First-principles data

- bismuthyl bromide, atomically thin sheet: HSE06@PBE theoretical band-gap energy 3.3 eV
- trigonal InScN₂ (space group P3m1): WC hole conductivity effective mass (directional harmonic mean) 0.530 mₑ
- C18H16Cl2N4Pd (space group P-1), at 0.5 GPa: rVV10 (remark: doubtful) effective mass of electrons 8.53 mₑ
- hexagonal GaFe₆Ge (space group P6̄m2): DFT (r2SCAN) a 5.171 Å, lattice parameter c 4.224 Å, theoretical density 8.105 g/cm^3, mean nearest-neighbor separation 2.508 Å, minimum first-shell coordination distance d_min of Ge 2.586 Å, maximum distance from Ge to its first-shell neighbors 2.620 Å